formula  method  remark  glass-limit thermal conductivity at 300 K from Cahill's formula [W/m-K]  high-temperature amorphous limit of thermal conductivity (Cahill–Pohl) [W/m-K]  longitudinal wave velocity [km/s]  transverse sound speed cT [km/s]
In-Al-Ga-Sn-O glass (cation ratio In:Al:Ga:Sn = 62:16:15:7)  r²SCAN+rVV10  a learned potential made the glass  0.97  1.1  5.24  2.71
amorphous Si90C10 at 2.368 g/cm³  r²SCAN+rVV10  a learned potential made the glass  1.1  1.4  8.12  4.77
amorphous Hf39Zr27La26Al8 oxynitride with 42% N  r²SCAN+rVV10  a learned potential made the glass  0.84  0.92  4.77  2.49
Ge-Te-Sb glass (38 at.% Te and 14 at.% Sb, balance Ge)  r²SCAN+rVV10  a learned potential made the glass; its conductivities tend to be high  0.33  0.34  2.80  1.56
Zn-Si-Sn-W-O glass (cation ratio Zn:Si:Sn:W = 47:21:17:15)  r²SCAN+rVV10  a learned potential made the glass  0.88  0.97  4.57  2.43
Te-Sb-Ge glass (36 at.% Sb and 14 at.% Ge, balance Te)  r²SCAN+rVV10  a learned potential made the glass; its conductivities tend to be high  0.25  0.26  2.33  1.25
amorphous As26Se41Te33  r²SCAN+rVV10  a learned potential made the glass; its conductivities tend to be high  0.24  0.24  2.13  1.12
Si38.9Ba2.9O13.4N44.8 glass  r²SCAN+rVV10  a learned potential made the glass  1.4  1.8  8.21  4.70
La16.9Hf14Si5.9O59.4N3.8 glass  r²SCAN+rVV10  a learned potential made the glass  0.78  0.85  4.47  2.31
Si0.606C0.394:H glass (6 at.% H, 2.329 g/cm3)  r²SCAN+rVV10  a learned potential made the glass  1.4  1.8  8.53  5.47
S-Ge-Si glass (10 at.% Ge and 5 at.% Si, balance S)  r²SCAN+rVV10  a learned potential made the glass; its conductivities tend to be high  0.32  0.33  2.55  1.40
Hf-Zr-La-O glass (cation ratio Hf:Zr:La = 58:23:19)  r²SCAN+rVV10  a learned potential made the glass  0.87  0.96  4.75  2.46
Hf-Nb-Sc-Zr-O glass (cation ratio Hf:Nb:Sc:Zr = 62:23:10:5)  r²SCAN+rVV10  a learned potential made the glass  0.93  1.0  4.89  2.58
Te-Sb-Se glass (16 at.% Sb and 15 at.% Se, balance Te)  r²SCAN+rVV10  a learned potential made the glass; its conductivities tend to be high  0.23  0.23  2.17  1.14
Te-Ag glass (14 at.% Ag, balance Te)  r²SCAN+rVV10  a learned potential made the glass; its conductivities tend to be high  0.26  0.26  2.40  1.23
(Al0.75La0.25)2O3 glass  r²SCAN+rVV10  a learned potential made the glass  1.1  1.3  6.04  3.23